{"compound": "orthorhombic Ru3BaGe6", "space_group": "Cmcm", "system": "Ru-99 Moessbauer spectrometry", "method": "DFT (r2SCAN)", "site-averaged isomer shift δ_IS (rel. to Ru metal) [mm/s]": -0.42}
{"compound": "tetragonal Ru4MnSr10O20", "space_group": "I4/mmm", "system": "Ru-99 Moessbauer spectrometry", "method": "DFT (r2SCAN)", "site-averaged isomer shift δ_IS (rel. to Ru metal) [mm/s]": -0.25}
{"compound": "Ru2Rh", "space_group": "Cmcm", "system": "99Ru Mössbauer spectrum", "method": "DFT (r2SCAN)", "site-averaged isomer shift δ_IS (rel. to Ru metal) [mm/s]": 0.00}
{"compound": "Ag3RuO4", "space_group": "P-1", "system": "99Ru Mössbauer spectrum", "method": "DFT (r2SCAN)", "site-averaged isomer shift δ_IS (rel. to Ru metal) [mm/s]": 0.00}
{"compound": "tetragonal Ru4FeZr5", "space_group": "P4/mmm", "system": "Ru-99 Moessbauer spectrometry", "method": "DFT (r2SCAN)", "site-averaged isomer shift δ_IS (rel. to Ru metal) [mm/s]": -0.04}
{"compound": "tetragonal IrRu3Y2Ge4", "space_group": "P-4m2", "system": "Ru-99 Moessbauer spectrometry", "method": "DFT (r2SCAN)", "site-averaged isomer shift δ_IS (rel. to Ru metal) [mm/s]": -0.47}
{"compound": "orthorhombic Ir5Ru3", "space_group": "Pmm2", "system": "Ru-99 Moessbauer spectrometry", "method": "DFT (r2SCAN)", "site-averaged isomer shift δ_IS (rel. to Ru metal) [mm/s]": -0.08}
{"compound": "V2Ru3Rh3", "space_group": "Pmmm", "system": "99Ru Mössbauer spectrum", "method": "DFT (r2SCAN)", "site-averaged isomer shift δ_IS (rel. to Ru metal) [mm/s]": 0.04}
{"compound": "monoclinic Pt2Ru3", "space_group": "C2/m", "system": "Ru-99 Moessbauer spectrometry", "method": "DFT (r2SCAN)", "site-averaged isomer shift δ_IS (rel. to Ru metal) [mm/s]": -0.18}
{"compound": "orthorhombic Ru6LaCaB4", "space_group": "Pmmm", "system": "Ru-99 Moessbauer spectrometry", "method": "DFT (r2SCAN)", "site-averaged isomer shift δ_IS (rel. to Ru metal) [mm/s]": -0.18}
{"compound": "tetragonal AlRu5W2B2", "space_group": "P4/mbm", "system": "Ru-99 Moessbauer spectrometry", "method": "DFT (r2SCAN)", "site-averaged isomer shift δ_IS (rel. to Ru metal) [mm/s]": -0.18}
{"compound": "orthorhombic ordered Hf0.75Ti0.25Ru", "space_group": "Pmmm", "system": "Ru-99 Moessbauer spectrometry", "method": "DFT (r2SCAN)", "site-averaged isomer shift δ_IS (rel. to Ru metal) [mm/s]": -0.07}